| formula | symmetry | method | remark | enthalpy of formation [eV/atom] |
|---|---|---|---|---|
| KBiHf2O6 | Amm2 | TPSS | doubtful: it includes the strain energy of another functional's geometry | -2.75 |
| SnSi2C3 | I-4m2 | PBEsol | - | 0.16 |
| LiRhCuBi | F-43m | PET-OMAD-S (machine-learned potential) | - | -0.08 |
| InCuP2O6 | C2 | MACE-MPA-0+D3(BJ) (machine-learned potential) | - | -1.61 |